{"compound": "aqueous [Ag(C2H2N3)(H2O)]", "system": "linear, singlet, ligand bound by 1 ring N; ligand, in any protonation state: 1,2,4-triazole", "method": "ωB97M-V/SMD//B3LYP-D4 with 12 explicit outer waters", "total intrinsic atomic orbital charge on the outer waters [e]": -0.09}
{"compound": "B₄CoSc", "space_group": "No. 55", "system": "r2SCAN structure, axes c < a < b", "method": "r2SCAN + Boltzmann transport with a constant mean free path", "remark": "not checked against measurements", "transverse orbital magnetoresistance Δρ/ρ (averaged over three axes, with field times mean free path at 100 T nm) [%]": 1.3, "transverse orbital magnetoresistance Δρ/ρ (averaged over three axes, with field times mean free path at 1000 T nm) [%]": 42, "longitudinal orbital magnetoresistance Δρ/ρ (averaged over three axes, with field times mean free path at 100 T nm) [%]": 0.53, "longitudinal orbital magnetoresistance Δρ/ρ (averaged over three axes, with field times mean free path at 1000 T nm) [%]": 15}
{"compound": "rutile SnO2", "space_group": "P42/mnm", "system": "F on O's site next to a vacancy of O, in its lowest form at each charge", "method": "DD-r2SCAN", "remark": "the pair may not be bound; not checked against measurements", "relaxation volume (charge +3, Fermi level at the valence band top) [Å³]": 1.9, "relaxation volume (charge +3, Fermi level at the conduction band bottom) [Å³]": 27.8, "slope of the formation energy with tensile biaxial strain in the (001) plane (charge +3, Fermi level at the valence band top) [meV/%]": 44, "slope of the formation energy with tensile strain under uniaxial stress along [100] (charge +3, Fermi level at the valence band top, minimum over orientations) [meV/%]": 6, "slope of the formation energy with tensile strain under uniaxial stress along [100] (charge +3, Fermi level at the valence band top, maximum over orientations) [meV/%]": 11}
{"compound": "amorphous InGaZnO4 of low density (4.75 g/cm³)", "system": "O atom (bonded to 1 Ga and 2 Zn at 1.82 to 1.94 Å), defect-free, quenched sample 8", "method": "r²SCAN", "remark": "such values missed their lab check; a learned potential made the glass", "quadrupole coupling C_Q of ¹⁷O [MHz]": 3.77, "field-gradient asymmetry η": 0.57}
{"compound": "methylated amorphous SiO2 (a model of SiOCH), with 2.8 Si-CH3 and 1.4 OH per nm²", "system": "reaction Ru(tmm)(CO)3 → Ru(tmm)(CO)2* + CO (Ru(tmm)(CO)3 = tricarbonyl(trimethylenemethane)ruthenium) at a full inhibitor layer of HCOOH (bound by HCOOH + OH* → CHO2* + H2O; 1.4 per nm²), 1.45 nm² cell, gas at 10 Pa", "method": "transition-state theory on rev-vdW-DF2//r2SCAN+rVV10", "remark": "not checked against measurements; one patch of a glass that a learned potential made; the slab may have a lower form; with estimated vibrations", "Arrhenius activation energy of desorption of the gaseous product (250 °C) [eV]": 0.17, "log10 of the rate constant of desorption of the gaseous product in s⁻¹ (250 °C)": 12.4}
{"compound": "LaNiBN", "space_group": "P4/nmm", "system": "r2SCAN structure", "method": "LAK", "product ρλ of resistivity and mean free path (constant mean free path, along a) [×10⁻¹⁶ Ω m²]": 10.5, "product ρλ of resistivity and mean free path (constant mean free path, along c) [×10⁻¹⁶ Ω m²]": 19.7, "product ρλ of resistivity and mean free path (constant mean free path, from the conductivity's mean over directions) [×10⁻¹⁶ Ω m²]": 12.4}
{"compound": "4H-CSi", "system": "substitutional Ir impurity at the Si site, on the hexagonal site of Si, net spin 2 μB at charge -1 and 3 μB at charge -2", "method": "HISS", "remark": "such barriers missed their lab check, and real ones can be far lower", "classical capture barrier from the configuration-coordinate curves (electron capture at charge -1) [eV]": 0.06, "Marcus capture barrier (electron capture at charge -1) [eV]": 0.06}
{"compound": "gaseous FeBr2(CO)2", "system": "name: dibromodicarbonyliron", "method": "binary-encounter-Bethe (BEB) theory on Hartree-Fock orbitals with an ωB97M-V threshold", "remark": "not checked against measurements; Hartree-Fock's electronic state may differ from DFT's", "electron-impact ionization rate coefficient (Maxwellian electrons, kT = 2 eV) [m³/s]": 4.8e-16, "electron-impact ionization rate coefficient (Maxwellian electrons, kT = 3 eV) [m³/s]": 3.8e-15, "electron-impact ionization rate coefficient (Maxwellian electrons, kT = 5 eV) [m³/s]": 2.3e-14, "electron-impact ionization rate coefficient (Maxwellian electrons, kT = 10 eV) [m³/s]": 1.1e-13}